Ca2PdZn2 in C2/c; r2SCAN; average atomic basin volume of calcium from Bader analysis: 15.3 Å3; average atomic basin volume of palladium from Bader analysis: 31.8 Å3; average atomic basin volume of zinc from Bader analysis: 23.8 Å3
CsCuLa2SSe3 in Cmcm; r²SCAN+rVV10; average atomic basin volume of cesium from Bader analysis: 35.8 Å3; average atomic basin volume of lanthanum from Bader analysis: 22.0 Å3; average atomic basin volume of copper from Bader analysis: 15.1 Å3; average atomic basin volume of selenium from Bader analysis: 36.3 Å3; average atomic basin volume of sulfur from Bader analysis: 29.3 Å3
AlBiCl6 in P21/c; r²SCAN+rVV10; average atomic basin volume of bismuth from Bader analysis: 20.8 Å3; average atomic basin volume of aluminum from Bader analysis: 4.5 Å3; average atomic basin volume of chlorine from Bader analysis: 32.8 Å3
Al3N2Sr7 in Cmmm; r2SCAN; average atomic basin volume of strontium from Bader analysis: 22.0 Å3; average atomic basin volume of aluminum from Bader analysis: 51.2 Å3; average atomic basin volume of nitrogen from Bader analysis: 21.5 Å3